Calculated properties

Co1 Fe7 [Im-3m] by DFT-PBE (remark: doubtful: it includes the strain energy of another functional's geometry) -> ΔEf 0.00 eV/atom
TaSi3C2Ge2 [Pm] by DFT-PBE -> density of states within about 0.2 eV of the Fermi energy 0.176 states/eV per atom
Mo3 S8 Sn1 [P-6m2] by GFN1-xTB (tight binding) (remark: doubtful: it relaxed to a cell whose proportions differ from the given one's by over 8%) -> average volume per atom 17.5 Å³/atom
ordered Sn0.5Si2.5C [Cm], -3% biaxial strain parallel to (001) by DFT-r2SCAN -> maximum distance from Si to its first-shell neighbors 2.300 angstrom, (001) out-of-plane strain 2.078 %
ordered W0.75Mo0.25S0.5Te1.5 [Pm], 1 GPa by PBE+D3(BJ) -> average volume per atom 22.5 Å³/atom
I6 Na2 Pb1 Sn1 [P4/mmm], 3 GPa by DFT-PBEsol -> calculated E_gap 0.00 eV
ordered Zn0.5Hg0.5Se0.5Te0.5 [Pmm2], -1% biaxial strain parallel to (100) by Stillinger-Weber (force field) (remark: without LO-TO splitting) -> top zone-centre optical mode 303 1/cm
ordered Sn0.5Si0.5O2 [C2/m], under biaxial strain of +2% in the (100) plane, other dimensions fixed by DFT-PBEsol -> electron band mass 0.55 m0
ordered Sc0.5Ga0.5N [P-4m2] by r2SCAN+rVV10 -> calculated E_gap 2.19 eV
Hf1 Ni1 Si4 [P2/c], 9 GPa by DFT-PBEsol -> density of states within about 0.4 eV of the Fermi energy 0.376 states/eV per atom
Ga3AlP2As2 [Amm2] by LAK -> average volume per atom 22.3 Å³/atom
ordered Sn0.5Ge2.5N4 [R-3m], 8 GPa by DFT (LDA) -> average volume per atom 10.0 Å³/atom